[r²SCAN+rVV10] tetragonal ZnCoS2 (P-4m2), temperature: 300: Γ_4ph/Γ_total of heat-carrying phonons at 300 K (r2SCAN, BTE) = 20.2 %, Λ_50 at 300 K (phonon BTE, r2SCAN) = 415.9 nm